{"compound": "Cu2CoPtAl4", "space_group": "Cmmm, no. 65", "method": "GGA-PBEsol", "lattice constant a [Å]": 5.890, "lattice constant b [Å]": 11.78, "lattice constant c [Å]": 2.964, "density [g/cm³]": 7.896, "mean distance to the nearest neighbour [Å]": 2.521, "shortest distance from Pt to its first shell of neighbours [Å]": 2.605}
{"compound": "Cd2TeSe", "space_group": "P-4m2, no. 115", "system": "-4.5% (001) biaxial strain", "method": "revPBE", "theoretical band gap [eV]": 0.43}
{"compound": "Mn3AsO4F3", "space_group": "R3", "method": "PBE+U", "lattice constant a [Å]": 13.96, "lattice constant c [Å]": 3.789}
{"compound": "AgInSn2", "space_group": "P-6m2, no. 187", "method": "r²SCAN", "remark": "doubtful", "density of states within about 0.2 eV of the Fermi level [states/eV per atom]": 0.416}